Simulation summary

DFT-HSE06 run on β-trigermanium tetranitride (space group P6₃/m, #176), (112̄0) slab, outermost layer a half-occupied layer of N, subsurface Ge, from the bulk band edges finished: CBM depth below vacuum = 3.31 eV